Calculated properties

Formula; Symmetry; Functional; Magnetic anisotropy constant K [MJ/m³]; Magnetocrystalline anisotropy energy [meV per magnetic atom]
NbCoRu2; No. 38; r²SCAN + SOC; 0.44; 0.15
ordered EuI0.5Br1.5; No. 186; r²SCAN + SOC; 0.026; 0.018